crystal & space group & system & theory & remark & result \\
\hline
orthorhombic AlFe$_{14}$Mn & Cmmm, No. 65 & - & DFT (PBEsol) & - & energy of formation -0.03 eV per atom \\
AgCuCdSiTe4 & I-4 & -0.8% biaxial strain in the (001) plane & DFT-LDA & - & volume 28.0 Å³ per atom \\
trigonal Mn$_3$Zr$_2$Hf & P-3m1, No. 164 & no spin & DFT (PBEsol) & doubtful: the average over energy may be far from the value at the Fermi level itself, and can even change the other way & density of states within about 0.4 eV of the Fermi level 1.443 states/eV per atom \\
monoclinic MnGeS$_4$ & C2/m, No. 12 & - & r²SCAN+rVV10 & - & volume 19.0 Å³ per atom \\